{"formula": "gas-phase dissociation P(vinyl)⁻ (rearranged) → P⁻ + C2H3", "xc": "ωB97M-V//ωB97X-D3(BJ)", "remark": "not checked against measurements", "energy change on dissociation at 0 K [eV]": 3.67}
{"formula": "the gas-phase dissociation CF3CH=CHCF3⁺ → CF3CHCH⁺ + CF3", "case": "parent molecule: (E)-1,1,1,4,4,4-hexafluoro-2-butene", "xc": "ωB97M-V//ωB97X-D3(BJ)", "remark": "not checked against measurements", "energy change on dissociation at 0 K [eV]": 2.43}
{"formula": "gas-phase dissociation GeH2(OMe)2⁺ → GeH2(OMe)⁺ + OCH3", "xc": "ωB97M-V//ωB97X-D3(BJ)", "remark": "not checked against measurements", "energy change on dissociation at 0 K [eV]": 1.60}
{"formula": "dissociation of TiF₂Cl₂⁻ into TiF₂Cl⁻ and Cl in the gas phase", "xc": "ωB97M-V//ωB97X-D3(BJ)", "remark": "not checked against measurements; a ground state's spin is unsure", "energy change on dissociation at 0 K [eV]": 4.98}
{"formula": "gas-phase dissociation Sn(acac)2⁻ → Sn(acac) + acac⁻", "case": "acac: acetylacetonato", "xc": "ωB97M-V//ωB97X-D3(BJ)", "remark": "not checked against measurements", "energy change on dissociation at 0 K [eV]": 1.25}
{"formula": "the gas-phase dissociation AlF2(NH2)⁻ → AlF2⁻ + NH2", "xc": "ωB97M-V//ωB97X-D3(BJ)", "remark": "not checked against measurements", "energy change on dissociation at 0 K [eV]": 2.79}
{"formula": "the gas-phase dissociation WCl5(SMe2)⁻ → WCl4(SMe2) + Cl⁻", "xc": "ωB97M-V//ωB97X-D3(BJ)", "remark": "not checked against measurements; far from the other functionals", "energy change on dissociation at 0 K [eV]": 2.33}
{"formula": "dissociation of MoH₄⁻ into MoH₃⁻ and H in the gas phase", "xc": "ωB97M-V//ωB97X-D3(BJ)", "remark": "not checked against measurements", "energy change on dissociation at 0 K [eV]": 2.57}
{"formula": "the gas-phase dissociation Ta(SiCl3)Cl4⁻ (rearranged) → Ta(SiCl3)Cl3 + Cl⁻", "xc": "ωB97M-V//ωB97X-D3(BJ)", "remark": "not checked against measurements", "energy change on dissociation at 0 K [eV]": 3.17}
{"formula": "the gas-phase dissociation TeMe2⁻ → TeMe⁻ + CH3", "xc": "ωB97M-V//ωB97X-D3(BJ)", "remark": "not checked against measurements; the ion is at best metastable", "energy change on dissociation at 0 K [eV]": 0.05}
{"formula": "gas-phase dissociation CHF=CH⁻ → CHFC⁻ + H", "case": "parent molecule: 2-fluorovinyl radical", "xc": "ωB97M-V//ωB97X-D3(BJ)", "remark": "not checked against measurements", "energy change on dissociation at 0 K [eV]": 3.83}
{"formula": "gas-phase fragmentation W(NH₂)⁺ → NH₂⁺ + W", "xc": "ωB97M-V//ωB97X-D3(BJ)", "remark": "not checked against measurements; includes a large, rough spin-orbit shift; a ground state's spin is unsure", "energy change on dissociation at 0 K [eV]": 8.10}
{"formula": "gas-phase elimination of an atomic bromine anion from ReOBr⁻ to leave ReO", "xc": "ωB97M-V//ωB97X-D3(BJ)", "remark": "not checked against measurements; a ground state's spin is unsure; lacks the spin-orbit correction", "energy change on dissociation at 0 K [eV]": 2.68}
{"formula": "the gas-phase dissociation ZrCpMe2⁺ → ZrCpMe + CH3⁺", "xc": "ωB97M-V//ωB97X-D3(BJ)", "remark": "not checked against measurements", "energy change on dissociation at 0 K [eV]": 6.86}
{"formula": "dissociation of AlH₂(NCO)⁺ into AlH₂⁺ and NCO in the gas phase", "xc": "ωB97M-V//ωB97X-D3(BJ)", "remark": "not checked against measurements", "energy change on dissociation at 0 K [eV]": 1.82}
{"formula": "gas-phase elimination of an atomic bromine anion from SiFBrI₂⁻ to leave SiFI₂", "xc": "ωB97M-V//ωB97X-D3(BJ)", "remark": "not checked against measurements", "energy change on dissociation at 0 K [eV]": 2.07}
{"formula": "gas-phase elimination of an atomic fluorine anion from ClOF⁻ to leave ClO", "xc": "ωB97M-V//ωB97X-D3(BJ)", "remark": "not checked against measurements", "energy change on dissociation at 0 K [eV]": 1.18}
{"formula": "[Te(OH)]⁻ → OH + Te⁻ (gas phase)", "xc": "ωB97M-V//ωB97X-D3(BJ)", "remark": "not checked against measurements", "energy change on dissociation at 0 K [eV]": 2.48}
{"formula": "gas-phase dissociation CF3SO3H⁻ (in loosely held pieces) → CF3SO2 + OH⁻", "case": "parent molecule: trifluoromethanesulfonic acid", "xc": "ωB97M-V//ωB97X-D3(BJ)", "remark": "not checked against measurements", "energy change on dissociation at 0 K [eV]": 3.71}
{"formula": "gas-phase dissociation Mo(NtBu)(OH)2⁻ → Mo(OH)2⁻ + NtBu", "xc": "ωB97M-V//ωB97X-D3(BJ)", "remark": "not checked against measurements", "energy change on dissociation at 0 K [eV]": 4.83}
{"formula": "the gas-phase dissociation OsI3⁺ → OsI2 + I⁺", "xc": "ωB97M-V//ωB97X-D3(BJ)", "remark": "not checked against measurements; includes a large, rough spin-orbit shift", "energy change on dissociation at 0 K [eV]": 3.91}
{"formula": "gas-phase elimination of an atomic fluorine anion from Si(CF₃)F₂⁻ to leave Si(CF₃)F", "xc": "ωB97M-V//ωB97X-D3(BJ)", "remark": "not checked against measurements", "energy change on dissociation at 0 K [eV]": 4.32}
{"formula": "gas-phase dissociation GaMe(NMe2)⁻ → Ga(NMe2) + CH3⁻", "xc": "ωB97M-V//ωB97X-D3(BJ)", "remark": "not checked against measurements", "energy change on dissociation at 0 K [eV]": 2.30}
{"formula": "the gas-phase dissociation CoH2⁺ (rearranged) → CoH + H⁺", "xc": "ωB97M-V//ωB97X-D3(BJ)", "remark": "not checked against measurements", "energy change on dissociation at 0 K [eV]": 8.48}
{"formula": "HfCl(NH₂)₃⁺ → NH₂⁺ + HfCl(NH₂)₂ (gas phase)", "xc": "ωB97M-V//ωB97X-D3(BJ)", "remark": "not checked against measurements", "energy change on dissociation at 0 K [eV]": 6.96}
{"formula": "the gas-phase dissociation Re(O)H⁺ → ReO⁺ + H", "xc": "ωB97M-V//ωB97X-D3(BJ)", "remark": "not checked against measurements; a ground state's spin is unsure", "energy change on dissociation at 0 K [eV]": 3.28}
{"formula": "neutral loss of InO from rearranged gaseous InOI⁺ yielding I⁺", "xc": "ωB97M-V//ωB97X-D3(BJ)", "remark": "not checked against measurements", "energy change on dissociation at 0 K [eV]": 4.58}
{"formula": "NCO neutral loss (PCl₂(NCO)⁻ → PCl₂⁻, gas phase)", "xc": "ωB97M-V//ωB97X-D3(BJ)", "remark": "not checked against measurements", "energy change on dissociation at 0 K [eV]": 3.35}
{"formula": "dissociation of RhF₂(NH₂)⁺ into RhF₂⁺ and NH₂ in the gas phase", "xc": "ωB97M-V//ωB97X-D3(BJ)", "remark": "not checked against measurements; a ground state's spin is unsure", "energy change on dissociation at 0 K [eV]": 2.76}
{"formula": "the gas-phase dissociation CrOCl⁺ → CrCl⁺ + O", "xc": "ωB97M-V//ωB97X-D3(BJ)", "remark": "not checked against measurements; unsure, as CCSD(T) disagrees; a ground state's spin is unsure", "energy change on dissociation at 0 K [eV]": 3.55}
{"formula": "gas-phase dissociation Mo(CO)4(SMe2)⁺ → Mo(CO)3(SMe2)⁺ + CO", "xc": "ωB97M-V//ωB97X-D3(BJ)", "remark": "not checked against measurements; far from the other functionals", "energy change on dissociation at 0 K [eV]": 1.42}
{"formula": "gas-phase dissociation SiH2(OMe)⁻ → SiH(OMe) + H⁻", "xc": "ωB97M-V//ωB97X-D3(BJ)", "remark": "not checked against measurements", "energy change on dissociation at 0 K [eV]": 2.79}